monoclinic Sr₂MgPd₂ (C2/m, no. 12) by r2SCAN => E_f -0.56 eV per atom
monoclinic K₃CoRh₂Se₆ (C2/m, no. 12) by r2SCAN => CBM effective mass 0.43 mₑ